The Cu_Ti defect in rutile titanium dioxide (P42/mnm, #136) (charge +2, spin 5/2, about C1 symmetry, nucleus: Ti with 6 O at 1.82 to 2.13 Å, 3.19 Å from the atom with the most spin) was studied in PBEsol on HSE06 geometries (remark: not checked against measurements; a lower, rearranged state exists; not a gapped ground state in this method), where its CQ(⁴⁷Ti) equals 15.1 MHz.